formula	system	functional	remark	result
bare, unpassivated (110) RuAl	C atom (in CO; bonded to O, and to 2 Ru and Al of the surface) of reacted Cr(CO)6 (split into C5CrO5 (on Al and Ru) and CO (on Al and Ru)), adsorbate coverage of 1.00 per nm²	PBEsol ΔSCF on r2SCAN+rVV10 geometries	not checked against measurements; other products may be lower	C 1s CLS with the bare substrate's work function added, vs. gaseous Cr(CO)₆ (C site bonded to O and Cr) -3.16 eV
reaction Me-amd* → CH3CNCH3* + CH3N* on Ni/Si-terminated NiSi(111)	Me-amd: N,N'-dimethylacetamidinate	rev-vdW-DF2	not checked against measurements	reaction energy for separately adsorbed reactants and products -0.45 eV
aqueous conversion of [Au(CH2N5)(H2O)] (linear, singlet, ligand bound by 1 ring N) to [Au(CH3N5)(OH)] (linear, singlet, ligand bound by 1 ring N, protonated at ring N)	balanced by liquid water; ligand, in any protonation state: 5-aminotetrazolate	PBE0-D3(BJ)/SMD//B3LYP-D4 with no outer waters	not checked against measurements	ΔG° at 25 °C -2.7 kJ mol⁻¹
SiH₃Cl adsorbed on the bare (110) facet of Mo	undissociated, 0.89 molecules/nm²	rev-vdW-DF2	at best metastable, as a reacted form is lower in r2SCAN+rVV10	shortest bond from adsorbate Si to surface Mo 2.50 angstrom